DFT results

Formula & System & Functional & Remark & ΔH_298 with respect to the isolated reactants [kJ/mol] \\
\hline
product complex (PC) for WOF₄ + HI → WOF₃I + HF (protolysis, gas phase) & singlet & r²SCAN-D4//ωB97X-D3(BJ) & not checked against measurements & 6.9 \\
encounter complex in the gas-phase protolytic reaction of ZnCl₂ with CH₃OH yielding Zn(CH₃O)Cl and HCl & singlet & r²SCAN-D4//ωB97X-D3(BJ) & not checked against measurements & -74.4 \\
the product complex of the gas-phase silylation IrCl3 + Si2H6 → Ir(SiH3)Cl2 + SiH3Cl & triplet & PBE0-D3(BJ)//ωB97X-D3(BJ) & not checked against measurements; strong spin-orbit coupling is left out & -195.4 \\
post-reaction complex for the gas-phase ligand metathesis MoO₂F₂ + Al(CH₃)₃ → MoO₂(CH₃)F + Al(CH₃)₂F & singlet & ωB97M-V//ωB97X-D3(BJ) & not checked against measurements & -188.6 \\